First-principles data

[r2SCAN] monoclinic TaRuSr2O6 (space group No. 14), neutral vacancy on the oxygen sublattice (V_O), oxygen chemical potential at its upper limit: defect formation energy = 5.08 eV
[r²SCAN+rVV10] rhombohedral RhAuS2 (space group No. 160): net magnetization = 0.00 Bohr magnetons per atom
[r2SCAN] orthorhombic Bi3Ca2Sr2K3F20 (space group No. 38): signed distance to the hull of all other phases (positive above) = 27 meV per atom
[HSE06] cubic Pd3BaO4 (space group No. 223): calculated smallest valence-to-conduction band separation at the same k-point = 0.27 eV
[r2SCAN] Ti7SnNb4O26 (space group P2/m): density = 4.22 g/cm3, signed distance to the hull of all other phases (positive above) = 40 meV per atom, cohesive energy = 6.58 eV/atom
[r2SCAN] tetragonal SiSe2 (112) surface (space group No. 122): surface formation energy = 0.58 J m⁻²
[r2SCAN] LaBiO4 (space group P21): bulk modulus B0 = 124 GPa
[r2SCAN] tetragonal TcTi11Pb12O35F (space group No. 99): net magnetization = 0.00 Bohr magnetons per atom